DFT results

crystal, symmetry, case, theory, remark, ballistic conductance per width [G₀/nm], ballistic conductance per cross-sectional area [×10¹⁵ S/m²], ratio to the bulk's ballistic conductance per area, ratio to the bulk's conductivity (at the same constant relaxation time)
gold, "Fm-3m, No. 225", "free-standing (111) slab, 0.71 nm thick,, [1-21] transport, 3 ML slab, 300 K", PBEsol + non-self-consistent spin-orbit coupling on rescaled r2SCAN geometries, not checked against measurements, 8.40, 0.920, 1.04, 1.06